Computed values

Compound; Case; Theory; Remark; Result
HI(ads) → H(ads) + I(ads) on Mo(110) at 10.7 nm⁻² O precoverage; 1.12 nm² cell; harmonic transition-state theory on RPBE//rev-vdW-DF2; "the layer has a lower arrangement that the search missed; any barrier to entering the layer is left out; the saddle is mainly another motion than the bond's breaking"; log10 of the reaction probability per collision from the gas (300 °C, if the layer doesn't block it) -3.9
amorphous SiO2 with 4.1 F/nm²; "etch step (*O)2SiF2 + Cl(g) → (*O)SiClF2 + *O• (Cl• breaking the Si-O back bond, from the Si side; once the site has reacted with 1 HF), at a site where one Si atom starts bonded to F at 1.56, F at 1.57, O at 1.60, O at 1.60 Å, 1.45 nm² cell"; transition-state theory on HSE06-D3(BJ)//r2SCAN+rVV10; "this method missed its lab check on barriers; one patch of a glass that a learned potential made; one site of one small amorphous model; semilocal DFT tends to lower or remove radicals' barriers; the surface is metastable, as it has a lower form"; "log10 of the rate constant of crossing the barrier in s⁻¹ (from the adsorbed state, 25 °C) -9.3; log10 of the rate constant of crossing the barrier in s⁻¹ (from the adsorbed state, 250 °C) -0.2"
one phosphorus atom on free-standing single-layer hexagonal BN containing a single nitrogen vacancy; the relaxed defect's two sides differ, and one is called the upper; HSE06-D3(BJ) on r2SCAN+rVV10 geometries; "r2SCAN+rVV10 missed the one such barrier measured; only between two bound sites, not for getting free; leaving the opening costs more; partly strain, at r2SCAN+rVV10's lattice constant"; "barrier to pass through the sheet from where it lands (from above) 2.18 eV; barrier to pass through the sheet from where it lands (from below) 2.18 eV"
interstitial-type H defect in an electrode/dielectric/electrode stack of Pt(111) and amorphous SiO2; 1.7 Å from the electrode's outer plane at interface 1, 9.9×10¹³ per cm²; DFT-r2SCAN; "one site in one model; only its sign was checked against measurements"; shift of the electron barrier (positive if the effective work function rises) -0.02 eV
reaction CHOH* → CH* + OH* on Ir(111) precovered with 7.8 CH per nm²; 1.03 nm² cell; RPBE//rev-vdW-DF2; not checked against measurements; reaction energy (each species adsorbed separately) 0.11 eV
amorphous oxide with a metal composition of In:Ga:Zn = 3:1:1; "Zn atom (bonded to 4 O and 1 H; to 4 O without the defect; 1.88 Å from the defect) at an O vacancy holding one H (charge +1; as H on metal; the missing O was bonded to 2 In and 1 Zn; nearest metals In at 1.8 Å, Zn at 1.9 Å, In at 2.1 Å, In at 3.3 Å and Zn at 3.4 Å)"; HSE06 on r2SCAN geometries; "such values missed their lab check; a learned potential made the glass; includes a lasting rearrangement of the glass"; quadrupole coupling C_Q of ⁶⁷Zn 27.8 MHz
β-gallium oxide; Cl-on-O substitution neighboring a Li-on-Ga substitution, in its lowest form at each charge; DFT-r2SCAN; not checked against measurements; "relaxation volume (charge +1, Fermi level at the valence band top) 10.4 Å³; relaxation volume (charge +1, Fermi level at the conduction band bottom) 17.7 Å³"
AlN(10-10), with one NH2 on each top Al and one H on each top N; gain peak (mostly the antisymmetric deformation of CH3 bonded to C) in the infrared difference spectrum (after less before, reacting groups only, field normal to the surface, 20 cm-1 line width) of the step N-H* + Hf(NEtMe)4 → N-Hf(NEtMe)3* + HNEtMe, 0.9 nm² cell; r2SCAN+rVV10; "not checked against measurements; noisy force constants; the product may have lower forms"; infrared intensity gained (per cell, as that of one line of the same height) 4.0 km/mol